First-principles data

r2SCAN meta-GGA run on Sc₂MgRh₃ intermetallic [P-3m1] finished: volume per atom = 15.9 Å^3/atom
r2SCAN meta-GGA run on yttrium titanium arsenide YTiAs [P4/nmm] finished: volume per atom = 20.2 Å^3/atom
r2SCAN meta-GGA run on rubidium lithium manganese hydride Rb₂LiMnH₆ [P-3m1] finished: volume per atom = 14.7 Å^3/atom
r2SCAN meta-GGA run on SrCaNp2O8 [P2/c] finished: volume per atom = 13.4 Å^3/atom
r2SCAN meta-GGA run on ZrNbNiP [P21/m] finished: volume per atom = 15.5 Å^3/atom
r2SCAN meta-GGA run on hafnium silicide Hf₅Si₄ [P6₃/mcm] finished: volume per atom = 17.6 Å^3/atom
r2SCAN meta-GGA run on potassium vanadium selenide KVSe₂ [R-3m] finished: volume per atom = 23.9 Å^3/atom
r²SCAN+rVV10 run on KSr2AcSe4 [P2/m] finished: volume per atom = 31.6 Å^3/atom
r2SCAN meta-GGA run on Sc₂Pt₄GaAl intermetallic [P4/mmm] finished: volume per atom = 16.1 Å^3/atom
r²SCAN+rVV10 run on cesium sodium telluride CsNa₅Te₃ [Cmcm] finished: volume per atom = 33.4 Å^3/atom
r2SCAN meta-GGA run on VPd9Bi2 [P4/mmm] finished: volume per atom = 16.4 Å^3/atom
r2SCAN meta-GGA run on CsNa2Ca2F7 [I4/mmm] finished: volume per atom = 16.1 Å^3/atom
r²SCAN+rVV10 run on yttrium phosphide Y₇P₃ [P6₃mc] finished: volume per atom = 25.2 Å^3/atom
r2SCAN meta-GGA run on Fe₂Pd₅Pt intermetallic [Pbam] finished: volume per atom = 14.4 Å^3/atom
r2SCAN meta-GGA run on palladium gallium telluride Pd₈Ga₂Te [Immm] finished: volume per atom = 15.7 Å^3/atom
r²SCAN+U run on Mn(VO)₂(PO₄)₂·4H₂O [I4/m] finished: volume per atom = 9.8 Å^3/atom